Calculated properties

- PbTiCl6 (R3): vdW-DF2 (remark: without LO-TO splitting) highest-frequency Γ mode without LO–TO splitting 298 1/cm
- Sb2Te3, 2D sheet, +2% uniaxial strain in its plane, at right angles to a shortest lattice vector: LDA in-plane transverse strain -0.302 %
- ZnCo (Pm-3m): r²SCAN volume 12 Å³/atom
- Sn4CuAu3 (P-3m1), -2% biaxial strain in the (0001) plane: AM05 electronic DOS g(EF) 0.340 states/eV per atom, energy difference ΔE with respect to the unstrained lattice 8.292 meV per atom, half-trace of the in-plane stress tensor (compression negative) -3.178 GPa